Compound  Symmetry  Case  Method  Remark  Result
otherwise H-terminated InN(0001)  -  reaction H2(g) + C2H5* → H* + C2H6(g) (exchange with a surface group; the molecule's H atom bonds to the surface group's C atom, and the rest of the molecule stays on the surface) at a surface In atom, H coverage of 3/4 monolayer, adjacent In-H group, surface supercell of 1.30 nm²  r2SCAN+rVV10  -  net Bader charge of the reacting In atom at the saddle point 1.50 e; net Bader charge of the reacting C atom at the saddle point -0.37 e
hydrogen-terminated germanium (111) with one Ge-H bond per top-layer atom  -  etch step (*Ge)SiH2Cl + H2O(g) → *GeH + SiH2Cl(OH)(g) (H2O breaking the last Si-Ge back bond), 1.25 nm² surface cell  transition-state theory on rev-vdW-DF2//r2SCAN+rVV10  r2SCAN+rVV10 missed its lab check on barriers  log10 of the reaction rate per free site in s⁻¹ from the gas phase at 1 Torr and 25 °C -13.9; log10 of the reaction rate per free site in s⁻¹ from the gas phase at 1 Torr and 250 °C -7.3; log10 of the reaction rate per free site in s⁻¹ from the gas phase at 1 Torr and 600 °C -3.7; log10 of the rate constant in s⁻¹ for reaction from the adsorbed state at 25 °C -7.2
Ga-Zn-O in the amorphous phase (Ga:Zn at. ratio 1:5)  -  O atom (bonded to 1 Ga and 3 Zn at 1.83 to 2.20 Å), pristine, quenched model 3  LAK on r2SCAN geometries  such values missed their lab check; a learned potential made the glass  ¹⁷O C_Q 4.84 MHz
amorphous In-Ga-Zn-O (In:Ga:Zn = 3:2:1)  -  O atom (bonded to 1 In and 2 Ga at 1.89 to 2.14 Å), pristine, quenched model 3  LAK on r2SCAN geometries  such values missed their lab check; a learned potential made the glass  ¹⁷O C_Q 4.02 MHz
amorphous In-Ga-Zn-O (In:Ga:Zn = 4:1:1)  -  In atom (neighbours O at 2.10, 2.13, 2.14 and 2.18 Å; H at 1.92 Å; nearest metal In at 3.16 Å; 1.92 Å from the defect) at an O vacancy holding one H (charge +1; as H on metal; the missing O was bonded to 3 In and 1 Zn; nearest metals In at 2.2 Å, In at 2.3 Å, Zn at 2.5 Å, In at 2.6 Å and Ga at 3.3 Å)  r2SCAN  not checked against measurements; a learned potential made the glass; without the cell's charged background, about 0.2 eV higher per unit of positive charge; with the core hole its sign may differ  initial-state In 1s binding energy relative to the average for indium in the defect-free film 0.47 eV; In 1s binding energy shift without final-state effects, relative to the same atom in the absence of the defect 0.22 eV
Si dangling bond back-bonded to two Si and one O near the SiO₂/Si(001) interface  -  1.2 Å into the Si from interface 1, total charge +1, reaction: Si-H + H on an anion → bare Si + H2  r2SCAN  one path at one site in one model; the same calculation in HSE06 missed its lab check  ΔETS relative to a lone neutral dangling bond, H₂ gas and a hole at Ev of Si 0.49 eV; energy of the reaction end point, taking the isolated charge-neutral dangling bond plus H₂(g) plus a hole at the silicon VBM as zero -0.07 eV
In-Zn-O in the amorphous phase (In:Zn at. ratio 2:1)  -  O atom (bonded to 4 In; 3.21 Å from the defect) at interstitial H (charge +1; as a hydroxyl; nearest metals Zn at 2.5 Å, In at 2.6 Å, In at 2.7 Å, In at 3.1 Å and Zn at 3.1 Å)  LAK on r2SCAN geometries  such values missed their lab check; a learned potential made the glass; includes a lasting rearrangement of the glass  ¹⁷O C_Q 2.06 MHz
pristine (001) facet of m-HfO₂  -  intact adsorbed XeF2, θ = 0.95 nm⁻²  r2SCAN on r2SCAN+rVV10 geometries  the surface is metastable, as it has a lower form; at best metastable, as a reacted form is lower  change in the vacuum energy level from the adsorbate-free to the adsorbate-covered surface -0.45 eV
In-Ga-O in the amorphous phase (In:Ga at. ratio 2:1)  -  O atom (bonded to 2 In and 1 Ga; 3.09 Å from the defect) at interstitial H (charge -1; as H on metal; nearest metals In at 1.8 Å, In at 2.3 Å, Ga at 2.5 Å, In at 3.2 Å and Ga at 3.5 Å)  r2SCAN  not checked against measurements; a learned potential made the glass; usually not the lowest form at this charge; without the cell's charged background, about 0.2 eV higher per unit of positive charge; with the core hole its sign may differ  initial-state O 1s binding energy relative to the average for oxygen in the defect-free film -0.43 eV; O 1s binding energy shift without final-state effects, relative to the same atom in the absence of the defect 0.02 eV
In-Zn-O in the amorphous phase (In:Zn at. ratio 1:5)  -  O atom (neighbours Zn at 2.00 Å (which has 5 O), Zn at 2.02 Å (5 O), Zn at 2.06 Å (4 O), Zn at 2.17 Å (5 O), In at 2.17 Å (6 O)), defect-free quenched configuration #3, spectral broadening 1 eV, measured ZnO peak used as the energy calibration standard  r2SCAN with half a core hole  such values missed their lab check; a learned potential made the glass  oxygen K-edge photoabsorption onset (defined by σ reaching 0.25 Mb) 531.85 eV; E_centroid (O K-edge XAS, 528–548 eV) 539.18 eV; E_peak (O K-edge XAS, peak 1 of 2) 533.8 eV; absorption peak position E_peak at the O K edge (peak 2 of 2) 539.5 eV
single zinc adatom on a bare TaC(100) surface  -  -  r2SCAN+rVV10  -  d_min(adatom–C) at the saddle point of the lowest-energy hopping path 2.19 Å; height above the topmost atom of the clean surface at the saddle point of the lowest-barrier hop 2.09 Å; q_Bader at the saddle point of the easiest hop -0.01 e; Hirshfeld spin moment (absolute value) of the diffusing adatom at the top of the lowest hopping barrier 0.00 Bohr magnetons
Pd(111) (clean surface)  -  C atom (bonded to O and Mo, and to 2 Pd of the surface) of intact adsorbed Mo(CO)6, θ = 0.95 nm⁻²  r2SCAN ΔSCF on r2SCAN+rVV10 geometries  not checked against measurements; at best metastable, as a reacted form is lower  C 1s core-level shift (work function of the adsorbate-free surface added) with respect to C bound to O and Mo in gaseous molybdenum hexacarbonyl -2.70 eV; initial-state part of the C 1s shift (relative to C bonded to O and Mo in gaseous hexacarbonylmolybdenum, after adding the adsorbate-free surface's work function) 0.36 eV; final-state (screening) part of the C 1s shift (relative to C bonded to O and Mo in gaseous hexacarbonylmolybdenum, after adding the adsorbate-free surface's work function) -3.06 eV
gas-phase reaction SnCpMe3 → SnCpMe2 + Me  -  -  a collision-limit estimate on PBE0-D3(BJ)  not checked against measurements  log₁₀ of the upper-bound high-pressure-limit rate coefficient in s⁻¹ at 400 °C -2.8
amorphous In-Ga-Zn-O (In:Ga:Zn = 2:3:1)  -  In atom (bonded to 7 O; to 6 O without the defect; 3.39 Å from the defect) at interstitial H (charge +1; as a hydroxyl; nearest metals Ga at 2.5 Å, In at 2.6 Å, In at 2.8 Å, In at 2.8 Å and In at 3.1 Å)  r2SCAN  not checked against measurements; a learned potential made the glass; without the cell's charged background, about 0.2 eV higher per unit of positive charge; with the core hole its sign may differ  initial-state In 1s binding energy relative to the average for indium in the defect-free film 0.25 eV; In 1s binding energy shift without final-state effects, relative to the same atom in the absence of the defect 0.02 eV
beta-Ga2O3  C2/m  Al on Ga's site next to Ti on Ga's site, charge 0, spin 1/2, on the Ga site with 6 O at a mean 2.00 Å and the Ga site with 6 O at a mean 2.00 Å, about C1 symmetry, nucleus: Ga with 4 O at 1.83 to 1.87 Å, 3.29 Å from the atom with the most spin  HSE06  -  spin density integrated over the atom's Voronoi cell 0.003 electrons; s-projected spin magnetization within the atom's PAW sphere 0.002 electrons; local p-channel spin population (PAW-sphere projection) 0.002 electrons
bare wurtzite ZnO(10-10)  -  ordered monolayer of the sulfonic acid C10H5F17O3S (R-SO3H → RSO3* + H*, R = 1H,1H,2H,2H-perfluorodecyl, H* on a surface anion), 1.99 molecules per nm², 1 per cell  rev-vdW-DF2  not checked against measurements  SAM formation energy per molecule vs the unfunctionalized surface and gas-phase precursor (negative if exothermic) -3.36 eV; monolayer formation energy per unit area from the uncoated surface and the gas (negative if favourable) -6.7 eV/nm²
bilayer of GaSe-type Ga2SSe (S-Ga-Ga-Se from the bottom) on GaS in AbbA AbbA stacking  -  site order bottom to top, uppercase = anion, coherently strained layers  optB86b-vdW  not checked against measurements; sensitive to the choice of valence shells  energy difference ΔE from the AbbA BccB stacking order 68.83 meV per unit cell; vdW gap d_vdW (atomic plane to atomic plane) 3.732 Å
dissociation of RuCl₂(CO)₃* into RuCl₂(CO)₂* and CO* on the Al-terminated RuAl(100) slab precovered by CH₃ at 5.6 per nm²  -  surface cell area 1.07 nm²  rev-vdW-DF2  this method missed its lab check on clean surfaces' barriers; the layer rearranges into a higher form than its reference, and a lower one may exist; any barrier to entering the layer is left out  TS energy vs. gas-phase reactant -1.69 eV
the aqueous cleavage of the Si-O bond of Si(CH3)(OH)2-OSiH3 (a cluster model of a low-k organosilicate) by H3PO4  -  1 further explicit water, etchant at 1 mol/L, associative path  r2SCAN-D4/SMD//B3LYP-D4  this method missed its lab check  maximum Gibbs energy rise from the reactants or any minimum to a later transition state at 25 °C 87.9 kJ/mol; log10(k_Eyring/s⁻¹) per bond at 25 °C with 1 mol/L etchant -2.6
R3m InGaZnO₄ with 2.78% of the O atoms replaced by I (1.4×10²¹ cm⁻³)  -  Ga and Zn in different layers, q = 0 dopant with periodic images, nearest neighbors 1 Ga and 3 Zn, r2SCAN lattice of the undoped host, no SOC  HSE06 on r2SCAN geometries  not checked against measurements  doped-to-undoped band velocity ratio at the Fermi surface, corrected for supercell band folding 1.03; spectral weight retained by the unfolded band at EF 92 %; I-projected weight of the band at EF 1.6 %; host band weight on the substitution site before doping (at the Fermi surface) 1.2 %
hexagonal gallium nitride  -  Mg at the Ga position adjacent to Mn at the Ga position, charge -1, spin 2, about Cs symmetry, nucleus: Mg with 4 N at 2.03 to 2.09 Å, part of the defect, 3.13 Å from the atom with the most spin  PBEsol on HSE06 geometries  the sign means little, as η is near 1  magnesium-25 quadrupole coupling constant eQV_zz/h -3.09 MHz
polar orthorhombic (Pca21) ZrO₂ with Ge on 6.25% of the cation sites and Sn on 6.25% of the cation sites  -  zero stress, single Zr₂₈Ge₂Sn₂O₆₄ SQS, homogeneous polarization switching via Pbcm, O ions crossing the cation planes  HSE06 on r2SCAN+rVV10 geometries  -  theoretical E_gap (at the transition state) 5.10 eV
quartz (silica)  P3₂21, #154  Zr at the Si position adjacent to interstitial O, charge -1, spin 1/2, about C1 symmetry, nucleus: Si with 5 O at 1.66 to 1.79 Å, 1.79 Å from the atom with the most spin  r2SCAN on HSE06 geometries  -  spin density integrated over the atom's Voronoi cell -0.012 electrons
ordered Mg₀.₅Zn₀.₅Se  P4̄m2, #115  Sc at the Mg position, alloy with an ordered atomic arrangement  HSE06  a lower state may be missing; a further charge may be stable; this method missed its lab check  maximum stable charge state 1 e; lowest stable charge state 0.00 e